Simulation summary

| Compound | Space group | System | Theory | Remark | Result |
|---|---|---|---|---|---|
| 2H-MoSe2 | P63/mmc | Se on Mo's site | r²SCAN+rVV10 with HSE06 band edges | further charges may be stable | transition level above valence band (0/-1) 0.75 eV; transition level below conduction band (0/-1) 0.65 eV; transition level above valence band (-1/-2) 1.34 eV; transition level below conduction band (-1/-2) 0.05 eV |
| chalcopyrite BeSnAs2 | I-42d | Be vacancy | r²SCAN with HSE06 band edges | - | transition level above valence band (-1/-2) 0.57 eV; transition level below conduction band (-1/-2) 0.76 eV |
| ordered CdTe$_{0.25}$Se$_{0.75}$ | Pmm2 | Li on the Cd site, Wyckoff 1b, (x, y, z) = (0, 0.5, 0.04) | DD-RSH-CAM | - | transition level above valence band (0/-1) 0.05 eV; transition level below conduction band (0/-1) 1.65 eV |
| Sr3P4 | Fdd2 | interstitial H | HSE06 | - | transition level above valence band (+1/-1) 0.90 eV; transition level below conduction band (+1/-1) 0.59 eV |